Calculated properties

reaction HF + Si(OH)₂(CH₂Cl)(OSiH₃) → SiH₃(OH) + SiF(OH)₂(CH₂Cl) in aqueous solution, undissociated molecules at 1 mol/L in pure water, no explicit solvent; LC-ωPBE-D3(BJ)/SMD//B3LYP-D4 (remark: checked against only a few measurements; the continuum hydrates HF too weakly); Gibbs energy of reaction at 25 °C: -24.0 kJ/mol
the aqueous reaction HF + Ga(OH)2(NH2)(H2O) → NH3 + GaF(OH)2(H2O), undissociated molecules at 1 mol/L in pure water, no explicit solvent; ωB97M-V/C-PCM//B3LYP-D4 (remark: checked against only a few measurements); Gibbs energy of reaction at 25 °C: -1.0 kJ/mol
aqueous-phase reaction of Ga(OH)₂(OGa(OH)₂(H₂O))(H₂O) with HCl to give GaCl(OH)₂(H₂O) and Ga(OH)₃(H₂O), undissociated molecules at 1 mol/L in pure water, no explicit solvent; ωB97M-V/C-PCM//B3LYP-D4 (remark: checked against only a few measurements); Gibbs energy of reaction at 25 °C: -16.0 kJ/mol
the aqueous reaction Si(OH)(CH3)(SiH3)2 + H2O2 → Si(OH)(CH3)(SiH3)(OSiH3) + H2O, undissociated molecules at 1 mol/L in pure water, no explicit solvent; ωB97M-V/C-PCM//B3LYP-D4 (remark: checked against only a few measurements); Gibbs energy of reaction at 25 °C: -537.0 kJ/mol
aqueous reaction H3PO4 + Sn(OH)3(OSi(OH)3) → Si(OH)3(OP(O)(OH)2) + Sn(OH)4, undissociated molecules at 1 mol/L in pure water, no explicit solvent; DLPNO-CCSD(T)/CBS//B3LYP-D4 plus ωB97M-V/SMD solvation (remark: checked against only a few measurements); Gibbs energy of reaction at 25 °C: 0.4 kJ/mol
the aqueous reaction NH3 + SiF(OH)2(OSiH3) → SiF(OH)2(NH2) + SiH3(OH), undissociated molecules at 1 mol/L in pure water, no explicit solvent; r2SCAN-D4/SMD//B3LYP-D4 (remark: checked against only a few measurements); Gibbs energy of reaction at 25 °C: 46.0 kJ/mol
the aqueous reaction H2O2 + Si(OH)(SiH3)3 → Si(OH)(OOH)(SiH3)2 + SiH4, undissociated molecules at 1 mol/L in pure water, no explicit solvent; LC-ωPBE-D3(BJ)/SMD//B3LYP-D4 (remark: checked against only a few measurements); Gibbs energy of reaction at 25 °C: -65.6 kJ/mol
aqueous exchange reaction with reactants H₃PO₄ + W(O)₂(OH)(OW(O)₂(OH)) and products W(O)₂(OH)(OP(O)(OH)₂) + W(O)₂(OH)₂, undissociated molecules at 1 mol/L in pure water, no explicit solvent; ωB97M-V/C-PCM//B3LYP-D4 (remark: checked against only a few measurements); Gibbs energy of reaction at 25 °C: 14.7 kJ/mol
the aqueous reaction H2O + Sn(OH)3(NHSn(OH)3) → Sn(OH)3(NH2) + Sn(OH)4, undissociated molecules at 1 mol/L in pure water, no explicit solvent; PBE0-D3(BJ)/SMD//B3LYP-D4 (remark: checked against only a few measurements); Gibbs energy of reaction at 25 °C: -17.5 kJ/mol
reaction H₂O + Si(OH)(GeH₃)(SiH₃)₂ → Si(OH)₂(GeH₃)(SiH₃) + SiH₄ in aqueous solution, undissociated molecules at 1 mol/L in pure water, no explicit solvent; LC-ωPBE-D3(BJ)/SMD//B3LYP-D4 (remark: checked against only a few measurements); Gibbs energy of reaction at 25 °C: -86.8 kJ/mol
aqueous reaction CH3C(O)OOH + H13FSi9 (SMILES F[Si]12[SiH2][SiH]3[SiH2][SiH]([SiH2][SiH]1[SiH2]3)[SiH2]2) → CH3COOH + H13FOSi9 (SMILES F[Si]12O[SiH]3[SiH2][SiH]([SiH2][SiH]([SiH2]3)[SiH2]1)[SiH2]2), undissociated molecules at 1 mol/L in pure water, no explicit solvent; r2SCAN-D4/SMD//B3LYP-D4 (remark: checked against only a few measurements); Gibbs energy of reaction at 25 °C: -490.9 kJ/mol
aqueous HCl + W(O)₂(OH)(OW(O)₂(OH)) reaction that gives W(O)₂Cl(OH) + W(O)₂(OH)₂, undissociated molecules at 1 mol/L in pure water, no explicit solvent; ωB97M-V/C-PCM//B3LYP-D4 (remark: checked against only a few measurements); Gibbs energy of reaction at 25 °C: -10.2 kJ/mol
the aqueous reaction NH2OH + SiF(OH)2(OSiH3) → SiF(OH)2(ONH2) + SiH3(OH), undissociated molecules at 1 mol/L in pure water, no explicit solvent; PBE0-D3(BJ)/SMD//B3LYP-D4 (remark: checked against only a few measurements); Gibbs energy of reaction at 25 °C: 20.8 kJ/mol
reaction HF + Ge(OH)₄ → H₂O + GeF(OH)₃ in aqueous solution, undissociated molecules at 1 mol/L in pure water, no explicit solvent; DLPNO-CCSD(T)/CBS//B3LYP-D4 plus ωB97M-V/SMD solvation (remark: checked against only a few measurements; the continuum hydrates HF too weakly); Gibbs energy of reaction at 25 °C: -18.6 kJ/mol
reaction HCl + SiH₂(GeH₃)₂ → SiH₂Cl(GeH₃) + GeH₄ in aqueous solution, undissociated molecules at 1 mol/L in pure water, no explicit solvent; PBE0-D3(BJ)/SMD//B3LYP-D4 (remark: checked against only a few measurements); Gibbs energy of reaction at 25 °C: -58.9 kJ/mol
the aqueous reaction HBr + Sn(OH)3(OSn(OH)3) → SnBr(OH)3 + Sn(OH)4, undissociated molecules at 1 mol/L in pure water, no explicit solvent; LC-ωPBE-D3(BJ)/SMD//B3LYP-D4 (remark: checked against only a few measurements); Gibbs energy of reaction at 25 °C: -75.0 kJ/mol